Simulation summary

| Crystal | Space group | Theory | Result |
|---|---|---|---|
| KTh2N3 | P-3m1 | r²SCAN | ρ$_{calc}$ 7.88 g/cm³; cohesion energy 5.97 eV/atom |
| Ir$_{2}$Y$_{2}$Se | I4/mmm | r²SCAN | ρ$_{calc}$ 9.88 g/cm³; cohesion energy 6.20 eV/atom; density of states at the Fermi energy 0.478 per eV per atom |
| Au$_{3}$LaBa | Cmcm | r²SCAN | ρ$_{calc}$ 10.16 g/cm³; energy above the lowest-energy combination of other phases 1 meV/atom; cohesion energy 4.10 eV/atom; density of states at the Fermi energy 0.52 per eV per atom |
| ErPt | Cmcm | r²SCAN | ρ$_{calc}$ 14.15 g/cm³; energy above the lowest-energy combination of other phases 10 meV/atom; density of states at the Fermi energy 0.61 per eV per atom |